## orthorhombic W4Mo (#69), uniaxial strain ε = +1.6% along [010]
PBEsol results
mean atomic volume: 16 Å^3/atom

## monoclinic Ga2Ge (#12)
PET-OMAD-S (machine-learned potential) results
remark: doubtful: the cells may differ in a second way, such as a distortion that only some of them made, so their differences needn't come from the stated change
E_form: 0.1 eV per atom